First-principles data

Task: estimate the LAK on r²SCAN geometries result for an In atom (bonded to 5 O; 3.74 Å from the defect) at an O vacancy (charge +2; the missing O was bonded to 1 In and 2 Ga; nearest metals In at 2.2 Å, Ga at 2.2 Å, Ga at 2.3 Å, In at 3.4 Å and Zn at 3.4 Å) in a-In–Ga–Zn–O with cation ratio In:Ga:Zn = 2:3:1 (remark: such values missed their lab check, which had only other elements; a learned potential made the glass).
Answer: quadrupole coupling constant C_Q of ¹¹⁵In 119 MHz

Task: estimate the r²SCAN on HSE06 geometries result for Y on Si's site in diamond cubic Si in Fd-3m (charge 0, spin 1/2, about C1 symmetry, nucleus: Si with 4 Si at 2.35 to 2.36 Å, 5.32 Å from the atom with the most spin) (remark: sensitive to the k-mesh; the isotropic part lacks core polarization).
Answer: isotropic part of the ²⁹Si hyperfine tensor -30.4 MHz and axial component b of the ²⁹Si hyperfine tensor (A∥ = a + 2b) -3.44 MHz

Q: What does r²SCAN-D4//rev-vdW-DF2 give for crystalline Ru(C₅H₅)(CO)₂I (type: molecular crystal, space group: P21/c, Z (primitive): 4, model: ordered (actual crystal disordered)) (remark: the same calculation in rev-vdW-DF2 missed its lab check on differences between like compounds; melting and decomposition are ignored; this method overstates metal-organics' vapor pressures, on average over tenfold)?
A: The base-10 logarithm of the vapor pressure in Pa at 25 °C is 0.0, the base-10 logarithm of the vapor pressure in Pa at 50 °C is 1.2, the base-10 logarithm of the vapor pressure in Pa at 100 °C is 3.1, the base-10 logarithm of the vapor pressure in Pa at 150 °C is 4.5 and the T_sub at a vapor pressure of 1 Torr is 346 K.

Q: What does r²SCAN+rVV10 give for a surface O atom (bonded to Ga, and to Mo of the adsorbate; 0.3 Å above the adsorbate-free surface's top heavy atom) beside the adsorbed product of the step O-MoO2Cl* + H2O → O-MoO2(OH)* + HCl (earlier: MoO2Cl2 binds at O-H and loses Cl as HCl) on a-InGaZnO₄ with OH coverage of 6.9 nm⁻² (surface concentration Γ = 0.86 nm⁻²) (remark: one small patch, and a learned potential made the glass; the surface is metastable, as it has a lower form; the product may have lower forms)?
A: The oxygen–gallium bond length is 1.84 Å and the substrate–adsorbate bond distance d(O–Mo) is 1.83 Å.

Q: What does rev-vdW-DF2 give for a 4-layer stack of MoSe2 in AbA CaC AbA BaB stacking (sites lettered from the bottom, anions in capitals) (remark: not checked against measurements)?
A: The a (fixed at the monolayer value) is 3.294 Å, the binding energy per pair of adjacent layers is 22.73 meV Å⁻², the potential step (top vacuum minus bottom vacuum) is -0.1 mV and the vertical 2D polarization (up is positive) is -0.001 pC/m.

Task: estimate the r²SCAN result for an O atom (bonded to 2 Ga and 1 Zn; 2.94 Å from the defect) at an O vacancy holding one H (charge -1; as H on metal; the missing O was bonded to 2 Ga and 1 Zn; nearest metals Zn at 1.2 Å, Ga at 1.8 Å, Ga at 2.2 Å, Zn at 3.1 Å and Zn at 3.6 Å) in a-In–Ga–Zn–O with cation ratio In:Ga:Zn = 1:3:2 (remark: such values missed their lab check; a learned potential made the glass; metals trap two of the electrons, and in HSE06 such forms are almost never as stable as charge +1; includes a lasting rearrangement of the glass).
Answer: oxygen-17 quadrupolar coupling C_Q 4.33 MHz and ηQ 0.86

Task: estimate the r²SCAN+rVV10 result for a Cl atom (in Cl3Hf; bonded to Hf; accepting an H bond from N; one of 3 alike) of the adsorbed product of the step N-H* + HfCl4 → N-HfCl3* + HCl on TiN(111) with a full NH adlayer extending the nitrogen sublattice (surface concentration Γ = 1.08 nm⁻²) (remark: an idealized termination; the product may have lower forms).
Answer: chlorine–hafnium bond length 2.41 Å, accepted H-bond length (H···acceptor, N donor) 2.24 Å and Δz above the uppermost heavy atom of the adsorbate-free surface 2.9 Å

Task: estimate the RPBE result for F at the Σ5 symmetric tilt grain boundary with [001] tilt axis and (310) GB plane in bcc Mo (1 solute atom per 0.78 nm²) (remark: the same calculation in r2SCAN missed its lab check).
Answer: lowest segregation energy, referenced to a substitutional site in bulk Mo (negative values favour segregation) -2.11 eV

Q: What does r²SCAN give for an O atom (bonded to 3 In and 1 Zn; 2.93 Å from the defect) at an O vacancy holding one H (charge -1; as H on metal; the missing O was bonded to 2 In and 1 Ga; nearest metals Ga at 1.9 Å, In at 2.2 Å, In at 2.5 Å, In at 3.5 Å and In at 3.7 Å) in a-In–Ga–Zn–O with cation ratio In:Ga:Zn = 3:1:1 (remark: not checked against measurements; a learned potential made the glass; it may ionize in a larger cell; metals trap two of the electrons, and in HSE06 such forms are almost never as stable as charge +1; without the cell's charged background, about 0.2 eV higher per unit of positive charge; with the core hole its sign may differ)?
A: The initial-state O 1s core-level shift (CLS) from the mean O binding energy in the defect-free film is -0.50 eV and the O 1s binding energy shift without final-state effects, relative to the same atom in the absence of the defect is -0.09 eV.

Task: estimate the GGA-PBEsol result for N on O's site next to a vacancy of O in wurtzite ZnO in P63mc (in the lowest form on its migration path) (remark: a rival form or path lies close; not checked against measurements).
Answer: lowest eigenvalue of the elastic dipole tensor in charge state +1, with the Fermi level at the VBM (positive for lattice expansion) 9.5 eV, P2 (principal elastic dipole components ordered P1 ≤ P2 ≤ P3, positive = expansive), q = +1, EF = E_VBM 11.3 eV and largest principal value of the elastic dipole tensor in charge state +1 with the Fermi level at the VBM (positive for lattice expansion) 12.2 eV

Q: What does ωB97X-D3(BJ) give for gaseous ReO(NH2)⁺ (quartet, cation of: amidooxorhenium)?
A: The ZPVE is 0.778 eV, the lowest harmonic vibrational frequency is 225 cm⁻¹ and the highest vibrational frequency in the harmonic approximation is 3584 cm⁻¹.

Q: What does scalar-relativistic ωB97M-V give for an isolated pair of neutral Te atoms (lowest electronic state found, relative to the separate atoms) (remark: not checked against measurements)?
A: The pair potential V(r) at r = 1.4 Å is 62.55 eV, the pair potential V(r) at r = 1.5 Å is 42.27 eV, the pair potential V(r) at r = 1.6 Å is 28.05 eV, the pair potential V(r) at r = 1.8 Å is 10.90 eV, the pair potential V(r) at r = 2 Å is 2.556 eV and the pair potential V(r) at r = 2.2 Å is -1.165 eV.

Task: estimate the transition-state theory on HSE06-D3(BJ)//r²SCAN+rVV10 result for the reaction Si2H6(g) → SiH3* + SiH3* (dissociative adsorption) at the two atoms of one dimer (bare Si and bare Si) on hydrogen-covered Si(001)-(2×1) surface, apart from the reaction site, with one tin atom in the nearest equivalent top-layer site that has no bond to the reaction site (2.36 nm² surface cell) (remark: r2SCAN+rVV10 missed its lab check on barriers).
Answer: log₁₀ of the first-order rate constant for reaction from the adsorbed state, in s⁻¹, at 800 °C 10.3 and log₁₀ of the first-order rate constant for reaction from the adsorbed state, in s⁻¹, at 1000 °C 10.7

Task: estimate the ωB97M-V//r²SCAN+rVV10 result for SiF₄/α-cristobalite SiO₂(101), single-silanol density 4.9 nm⁻² (intact molecule, surface coverage 0.61 nm^-2) (remark: the same calculation in r2SCAN+rVV10 missed its lab check).
Answer: adsorption energy (negative if bound) -0.34 eV

Q: What does scalar-relativistic LDA give for a two-atom system of uncharged Br and Xe in free space (most stable electronic state found within the spin-unrestricted approach) (remark: unlike r2SCAN's)?
A: The number of excess majority-spin electrons at a distance of 0.5 Å is 3.

Task: estimate the transition-state theory on r²SCAN+rVV10 result for the reaction O-H* + Hf(MeCp)2Me(OMe) → O-Hf(MeCp)2(OMe)* + CH4 (Hf(MeCp)2Me(OMe) = methoxo(methyl)bis(methylcyclopentadienyl)hafnium) at a full inhibitor layer of bis(dimethylamino)dimethylsilane (bound by SiMe2(NMe2)2 + H* → SiC4H12N* + C2H7N; 1.7 per nm²) on amorphous HfO₂ with 6.7×10¹⁴ OH/cm² (1.19 nm² supercell, gas pressure 10 Pa) (remark: not checked against measurements; a surface atom is drawn up, over an unknown barrier; an unconfirmed saddle; one patch of a glass that a learned potential made; with estimated vibrations).
Answer: log10 of the attempt frequency for reaction from the adsorbed state in s⁻¹ at 250 °C 10.1 and lg(k/s⁻¹) for the reaction starting from the adsorbed state, 250 °C -9.8

Task: estimate the GGA-PBEsol result for Ca-doped polar orthorhombic HfO₂ (Pca2₁) with Ca on 6.25% of cation sites and charge-compensating vacancies on 3.12% of O sites (one Hf₃₀Ca₂O₆₂ quasi-random supercell as a single-domain (111) film, equibiaxial strain of +2%, Voigt axes set with 1 on the long axis and 3 on the polarization vector counted from the fluorite structure) (remark: not checked against measurements).
Answer: d33,f (clamped film, out-of-plane) 2.71 pm/V

Q: What does PBEsol ΔSCF on r²SCAN+rVV10 geometries give for an N atom (bonded to 2 C and Si; one of 2 alike) of intact adsorbed SiH(NMe2)3 on amorphous Al2O3 with 7.2 OH per nm² (coverage 0.90 per nm²) (remark: not checked against measurements; one small patch, and a learned potential made the glass; the surface is metastable, as it has a lower form)?
A: The ΔEB(N 1s) relative to gas-phase 3DMAS (N bound to 2 C and Si) is 0.58 eV.

Task: estimate the r²SCAN+rVV10 result for wurtzite AlN with Lu on 33.3% of the cation sites ((0001) film at -2% biaxial strain, one quasi-random Al32Lu16N48 cell, lowest unconstrained path found for polarization reversal in 48 formula units) (remark: not checked against measurements).
Answer: polarisation switching barrier 51.8 meV per formula unit

Task: estimate the r²SCAN result for an O atom (bonded to 1 In, 1 Ga and 2 Zn; 2.88 Å from the defect) at interstitial H (charge +1; as a hydroxyl; nearest metals Zn at 2.4 Å, Ga at 2.5 Å, In at 2.6 Å, In at 2.9 Å and Ga at 3.0 Å) in a-In–Ga–Zn–O with cation ratio In:Ga:Zn = 3:2:1 (remark: not checked against measurements; a learned potential made the glass; without the cell's charged background, about 0.2 eV higher per unit of positive charge; with the core hole its sign may differ).
Answer: initial-state O 1s core-level shift (CLS) from the mean O binding energy in the defect-free film 0.37 eV and O 1s binding energy shift without final-state effects, relative to the same atom in the absence of the defect 0.45 eV

Task: estimate the r²SCAN with half a core hole result for an O atom (neighbours Ga at 1.83 Å (which has 4 O), Zn at 2.00 Å (4 O), Ga at 2.07 Å (5 O), Zn at 2.07 Å (5 O)) in a-In–Ga–Zn–O with cation ratio In:Ga:Zn = 1:1:4 (lower-energy rearrangement of defect-free quenched sample 2, with a broadening of 1 eV, photon energies calibrated to the peak measured for ZnO) (remark: such values missed their lab check; a learned potential made the glass).
Answer: onset energy of the oxygen K-edge NEXAFS spectrum at the 0.25 Mb level 532.66 eV, O K-edge XAS centroid (528–548 eV) 539.26 eV, O K-edge NEXAFS peak position (1st of 3) 534.9 eV, E_peak (O K-edge XAS, 2nd of 3 peaks) 540.8 eV and E_peak (O K-edge absorption, peak 3 of 3) 544.7 eV

Task: estimate the rev-vdW-DF2 result for the reaction RuF* → Ru* + F* on Ru(0001) precovered with 9.8 NH per nm² (1.02 nm² cell) (remark: this method puts whole depositions too far uphill; the layer rearranges into a higher form than its reference, and a lower one may exist).
Answer: reaction energy relative to isolated adsorbed species, without coadsorbate interactions 0.81 eV

Task: estimate the r²SCAN result for P6_3mc GaN with a substitutional Zn_Ga concentration of 6.1×10²⁰ cm⁻³ (1.39% of Ga sites) (periodic dopants in the neutral charge state, lattice vectors of the r2SCAN-relaxed undoped host) (remark: the same calculation in HSE06 missed its lab check).
Answer: change in m_opt with SOC relative to without SOC (undoped host, RBA, matched hole density) 0.0 %

Q: What does a mean-field microkinetic model on RPBE//rev-vdW-DF2 (worse than guessing on published processes) give for CoSi₂-on-CoSi₂(111) thermal ALD (Si-terminated starting surface, Co(CH₂CHCH₂)(CO)₃ pulse then Si₂H₆ pulse) (doses: 10 Pa for 2 s then 100 Pa for 10 s, with 5 s purges) (remark: this model missed its lab check; growth from the precursor alone may be false; the model has no sink for the precursor's carbon, so any that stays limits growth; no growth of CoSi2; that may be false, as this functional puts deposition too far uphill)?
A: The net per-cycle Co growth at 100 °C is 0.00 atoms/nm², the net per-cycle Si growth at 100 °C is 0.00 atoms/nm², the net per-cycle Co growth at 200 °C is 0.00 atoms/nm², the net per-cycle Si growth at 200 °C is 0.00 atoms/nm², the net per-cycle Co growth at 300 °C is 0.00 atoms/nm² and the net per-cycle Si growth at 300 °C is 0.00 atoms/nm².

Q: What does r²SCAN give for an O vacancy holding one H in amorphous In-Zn oxide (In:Zn = 1:3) (remark: a learned potential made the glass; not checked against measurements; only 10 of 21 sites gave a value; in r2SCAN it would probably ionise first at some sites)?
A: The SD over sites of the lowest one-hop barrier, H moving among the metal atoms, q = +1 is 0.50 eV.

Q: What does r²SCAN+rVV10 give for SiMe2(NMe2)2 adsorbed on bare rutile TiO2(110) (intact molecule, surface coverage 0.87 nm^-2)?
A: The E_def,surf is 0.71 eV, the adsorbate preparation energy is 0.90 eV, the adsorbate-surface interaction energy relative to the deformed fragments is -3.03 eV and the nonlocal correlation contribution to the adsorption energy (dispersion) is -0.84 eV.

Task: estimate the r²SCAN+rVV10 result for polar orthorhombic ZrO₂ (space group Pca2₁) ((111) layer biaxially strained by 0%).
Answer: effective coordination number (ECN) of Zr 6.8, average length of bonds to Zr 2.147 Å, effective coordination number (ECN) of O 3.4 and average length of bonds to O 2.145 Å

Q: What does r²SCAN+rVV10 give for W/1T-TiS₂ monolayer with one upper-face S monovacancy (one W atom, no substrate) (remark: this method missed its lab check; a lower path may be missing; the highest hop lies on one face, not in the crossing)?
A: The energy at the penetration transition state, referenced to the free atom is -3.88 eV, the energy at the through-sheet saddle point with respect to bulk tungsten is 4.47 eV and the ΔETS for passing through the sheet (ref. adatom on pristine sheet) is 1.53 eV.

Task: estimate the r²SCAN+rVV10 result for Si2H6 adsorbed on bare Ti(0001) (coverage 0.84 per nm², reacted: split into Si2H2 (on Ti) and 4 × H (on Ti), 4 Si-H bonds opened) (remark: the slab's magnetism is unchecked; the slab's magnetism is probably much exaggerated).
Answer: nonlocal correlation contribution to the adsorption energy (dispersion) -0.42 eV

Q: What does r²SCAN+rVV10 give for one He atom on free-standing graphene with a single C vacancy (remark: r2SCAN+rVV10 missed its lab check on the few such cases measured)?
A: The permeation TS energy (gas-phase reference) is 3.56 eV and the physical adsorption energy (negative = energetically favorable) is -0.013 eV.

Q: What does PBE0-D3(BJ)//ωB97X-D3(BJ) give for the gas-phase dissociative ionization e⁻ + InMe2(NEtMe) → InMe(NEtMe)⁺ + CH3 + 2 e⁻ (remark: not checked against measurements)?
A: The thermodynamic threshold energy at 0 K is 8.49 eV.

Task: estimate the r²SCAN with HSE06 band edges + a hydrogenic model with r²SCAN's band mass result for In at the Zn position in zinc-blende ZnSe in F4̄3m (dopant-favourable growth limit, (Δμ_In, Δμ_Zn) = (0, -0.34) eV with respect to the elements) (remark: not checked against measurements).
Answer: formation energy E_f of the defect with charge 0 for a Fermi level at the top of the valence band 1.28 eV